DFT results

1. bare β-Si3N4 (0001) surface, surface Si atom (bonded to 3 N, and to O of the adsorbate; 0.3 Å below the adsorbate-free surface's top heavy atom) beside intact adsorbed AlMe2(OiPr), coverage 0.67 per nm²: r2SCAN+rVV10 (remark: the surface is metastable, as it has a lower form; at best metastable, as a reacted form is lower) shortest bond length Si-N 1.69 Å, longest bond length Si-N 1.77 Å, bond length Si-O (to the adsorbate) 1.72 Å